DFT results

When the elementary step *NO → *N + *O on W(110) is calculated with harmonic transition-state theory on optB88-vdW//rev-vdW-DF2 (remark: the same calculation in rev-vdW-DF2 missed its lab check on barriers; the saddle has no imaginary mode on a rigid slab; the saddle is mainly another motion than the bond's breaking), the log₁₀ of the forward rate constant kf (s⁻¹) at 200 °C is 12.6, the log₁₀ of the forward rate constant kf (s⁻¹) at 300 °C is 12.6, the log₁₀ of the forward rate constant kf (s⁻¹) at 400 °C is 12.6 and the log10 of the backward rate constant in site⁻¹ s⁻¹ at 300 °C and unit coverages is -17.4.
When dissociation of adsorbed CH3CHCH2 into CH3CHCH* and H* on Si-terminated NiSi2(111) is calculated with harmonic transition-state theory on optB88-vdW//rev-vdW-DF2 (remark: the same calculation in rev-vdW-DF2 missed its lab check on barriers), the log₁₀ of the forward rate constant kf (s⁻¹) at 200 °C is -0.5, the log₁₀ of the forward rate constant kf (s⁻¹) at 300 °C is 1.9, the log₁₀ of the forward rate constant kf (s⁻¹) at 400 °C is 3.6, the log10 of the backward rate constant in site⁻¹ s⁻¹ at 300 °C and unit coverages is 1.9 and the log10 of the fraction of gas-phase collisions with the surface that lead to reaction at 300 °C is -6.8.